Within r2SCAN+rVV10, RuCp2 adsorbed on bare β-Si3N4(0001) (associative (non-dissociative) adsorption at 0.67 nm⁻²) (remark: partly dissociated, with a bond stretched by over 18%; the surface is metastable, as it has a lower form) is found to have a net Bader charge on the adsorbate of 0.30 e and a vacuum level shift on adsorption of -1.80 eV.
Within a collision-limit estimate on CCSD(T)//PBE0-D3(BJ) with Lindemann falloff, the gas-phase reaction Al(N(CH3)2)2(hfac) → Al(N(CH3)2)(hfac) + N(CH3)2 (hfac: hexafluoroacetylacetonate) (remark: not checked against measurements) is found to have a log10 of an upper bound on the rate constant in s⁻¹ (300 °C, in 100 Pa of N2) of -6.8.
Within HISS, S on the O site (S_{O}) in indium gallium zinc oxide (space group P2/m) (cation-ordered structure, O site coordinated by 1 Ga + 3 In, average distance 2.15 Å, total magnetic moment 0 μB for q = +6 and 1 μB for q = +5, metastable configuration for q = +6) (remark: it has rearranged away from the named sites; the same atoms are lower as another defect; one charge is never the lowest (negative U); an unsure charge correction; the carrier changes its orbital on the way; from an extrapolated curve; such barriers missed their lab check, and real ones can be far lower) is found to have a classical capture barrier from the configuration-coordinate curves (electron capture at charge +6) of 0.00 eV, a Marcus capture barrier (electron capture at charge +6) of 0.01 eV and a Marcus capture barrier (hole capture at charge +5) of 0.00 eV.
Within r2SCAN + a Boltzmann size-effect model, A15 Mo3Sn ((110) single crystal, in-plane transport perpendicular to [001], fully diffuse surface scattering (p = 0)) (remark: not checked against measurements; its bulk resistivity comes from a calculation that missed its lab check) is found to have a square-wire resistivity at 295 K (5 nm wide) of 36.1 μΩ cm, a square-wire resistivity at 295 K (10 nm wide) of 26.5 μΩ cm and a square-wire resistivity at 295 K (20 nm wide) of 21.8 μΩ cm.
The band of the torsion of NH2 bonded to Ga (the 3rd highest in wavenumber of 4 such; 3 modes per cell) on GaN(0001) with NH2 and NH3 coadsorbed in a 3:1 ratio and occupying all top-layer Ga sites (1.0 nm² supercell) was studied in DFT (PBEsol) (remark: not checked against measurements; the slab has an unscreened polarization field; rough, from few k-points), where its infrared intensity (per cell, summed over both in-plane directions) equals 590 km/mol.
Within PBE0-D3(BJ)//ωB97X-D3(BJ), the gas-phase dissociative ionization e⁻ + SeH(tBu) → SeH + tBu⁺ + 2 e⁻ (remark: not checked against measurements) is found to have a thermochemical threshold energy at 0 K of 9.16 eV.
HCOOH on hydroxylated anatase TiO2(001) with 4.7 terminal OH per nm² (associative (non-dissociative) adsorption at 0.78 nm⁻²) was studied in r2SCAN+rVV10 (remark: not checked against measurements; the real surface's reconstruction is left out), where its adsorption energy (negative if bound) equals -0.89 eV.
Within harmonic transition-state theory on RPBE//rev-vdW-DF2, the reaction Ru(EtCp)(dmpd)* → Ru(cyclo[C(CHCH3)CHCHCHCH])(dmpd)* + H* on Ru(0001) precovered with 7.5 O per nm² (1.59 nm² cell, dmpd: 2,4-dimethylpentadienyl) (remark: the barrier may be too high, as the path starts above the reactants' lowest state; any barrier to entering the layer is left out; may be too fast, as any rise to the separated fragments isn't counted) is found to have a log10 of the reaction probability per collision from the gas (300 °C, if the layer doesn't block it) of -18.2.
An O atom (bonded to 1 In, 1 Ga and 2 Zn; 3.59 Å from the defect) at interstitial H (charge -1; as H on metal; nearest metals In at 1.8 Å, In at 2.0 Å, Ga at 2.1 Å, In at 2.6 Å and In at 3.5 Å) in amorphous In-Ga-Zn oxide (In:Ga:Zn = 4:2:3) was studied in HSE06 on r2SCAN geometries (remark: such values missed their lab check; a learned potential made the glass; usually not the lowest form at this charge), where its quadrupole coupling C_Q of ¹⁷O equals 2.95 MHz.
a single gas-phase pair of neutral Ar and Cu atoms (state: lowest found, ratio: interaction energy / unscreened nuclear repulsion energy) was studied in scalar-relativistic r2SCAN (remark: not checked against measurements), where its screening function (1.8 Å apart) equals 0.000400, its screening function (2 Å apart) equals 0.000170, its screening function (2.2 Å apart) equals 7.5e-05, its screening function (2.4 Å apart) equals 3.52e-05, its screening function (2.6 Å apart) equals 1.66e-05 and its screening function (2.8 Å apart) equals 6.38e-06.
Within RPBE, V (space group Im-3m) (remark: has imaginary modes) is found to have a change in relaxed volume from rev-vdW-DF2's of 4.6 %.
Within LAK on r2SCAN geometries, a Ga atom (bonded to 5 O at 1.88 to 2.09 Å) in amorphous Ga2O3 (defect-free quenched configuration #3) (remark: such values missed their lab check; a learned potential made the glass; the sign means little, as η is near 1) is found to have a quadrupole coupling C_Q of ⁷¹Ga of -16.4 MHz.
the reaction Al(CH3CH(CH2)CH3)2I* → Al(CH3CH(CH2)CH3)2* + I* on Al-terminated γ-TiAl(110) was studied in harmonic transition-state theory on rev-vdW-DF2 (remark: this method missed its lab check on barriers; only an estimate, as no saddle converged), where its log10 of the forward rate constant in s⁻¹ (200 °C) equals 12.1, its log10 of the forward rate constant in s⁻¹ (300 °C) equals 12.2, its log10 of the forward rate constant in s⁻¹ (400 °C) equals 12.3, its log10 of the backward rate constant in s⁻¹ (300 °C, per site at unit coverages) equals 11.1 and its log10 of the reaction probability per collision from the gas (300 °C) equals 0.0.
the reaction C2H2* → 2 CH* on Ir(111) precovered with 3.9 C per nm² (1.03 nm² cell) was studied in RPBE//rev-vdW-DF2 (remark: the search may have missed a lower arrangement of the layer; the barrier may be far too high, as the top wasn't joined to the reactant; no saddle, as the path falls straight to the products), where its energy of the proposed path's top above the adsorbed reactant equals 0.84 eV and its energy of the proposed path's top above the separately adsorbed products equals 1.07 eV.
CO/Mo(111) (1.2 nm² surface supercell) was studied in optB88-vdW//rev-vdW-DF2 (remark: the surface itself rearranges; at best metastable in rev-vdW-DF2; lies above a mixture of thinner and denser layers in rev-vdW-DF2), where its mean adsorption energy per adsorbate (negative if bound) (18.3 per nm²) equals -0.99 eV.
Within HISS, O-site vacancy in amorphous quaternary In–Ga–Zn–O, In:Ga:Zn = 1:4:1 (E_F = E_C, 32 sampled sites capable of trapping electrons) (remark: a learned potential made the glass; not checked against measurements) is found to have a share of sites whose stable charge is 0 of 88 % and a share of sites whose stable charge is +2 of 12 %.
YIrGe2 (space group Immm) (relaxed using the r2SCAN functional, a the shortest axis and c the longest) was studied in r2SCAN with spin–orbit coupling, where its ballistic conductance per area (across the (111) plane) equals 0.386 ×10¹⁵ S/m².
Within LAK on r2SCAN geometries, an In atom (neighbours O at 2.11, 2.12, 2.17, 2.20 and 2.26 Å; nearest metal In at 3.10 Å; 5.67 Å from the defect) at an O vacancy (charge +1; the missing O was bonded to 3 In; nearest metals In at 1.9 Å, In at 2.2 Å, In at 2.9 Å, Zn at 3.1 Å and Zn at 3.2 Å) in amorphous In-Zn oxide (In:Zn = 1:5) (remark: a learned potential made the glass; it may ionize in a larger cell; this form is never the stable one in HSE06) is found to have a net s spin on the atom (in its PAW sphere) of 0.001 electrons, a net p spin on the atom (in its PAW sphere) of 0.000 electrons and a net d spin on the atom (in its PAW sphere) of 0.000 electrons.
GaEt3 adsorbed on hydroxylated bixbyite Y2O3(111), with 3.1 bridging OH per nm² (associative (non-dissociative) adsorption at 0.52 nm⁻²) was studied in r2SCAN+rVV10, where its deformation energy of the surface equals 0.27 eV, its deformation energy of the adsorbate equals 0.71 eV, its interaction energy of the deformed adsorbate and surface equals -3.07 eV and its nonlocal dispersion term of the adsorption energy equals -0.57 eV.
The reaction AlHMe2 → AlMe2* + H* (dissociative adsorption) on bare Rh(111) surface (surface cell area 0.99 nm²) was studied in r2SCAN+rVV10 (remark: other bonds change too; r2SCAN+rVV10's magnetism here may be an artefact), where its zero-point correction to the reaction energy (from the separated reactants to the product) equals 0.02 eV.
Pd on Si's site in 4H-SiC (space group P63mc) (on the hexagonal site of Si, net spin 3 μB at charge -1 and 2 μB at charge -2) was studied in DD-r2SCAN (remark: from an extrapolated curve; such barriers missed their lab check, and real ones can be far lower), where its classical capture barrier from the configuration-coordinate curves (electron capture at charge -1) equals 0.24 eV.
Within ωB97M-V//ωB97X-D3(BJ), the gas-phase ion-pair formation e⁻ + SiCl2(NHMe2) → SiCl(NHMe2)⁺ + Cl⁻ + e⁻ (remark: not checked against measurements) is found to have a thermochemical threshold energy at 0 K of 6.74 eV.
Within ωB97M-V/SMD//B3LYP-D4 with no outer waters, [SnCl3(OH)(H2O)2]⁰(aq) (singlet state, octahedral geometry) is found to have a HOMO energy of -10.728 eV, a LUMO energy (may be a diffuse state) of -0.415 eV, a continuum solvation energy of -137.1 kJ/mol and a dipole moment of 13.04 D.
the Al adatom on Al-terminated A15 Mo3Al(110) (lowest-energy termination, no surface reconstruction) was studied in RPBE (remark: the same calculation in r2SCAN missed its lab check on pure metals' adatoms; uses lower magnetic states in which it wasn't relaxed; this ideal face wouldn't be stable in equilibrium), where its migration barrier (along [001]) equals 0.79 eV and its migration barrier (across [001]) equals 1.19 eV.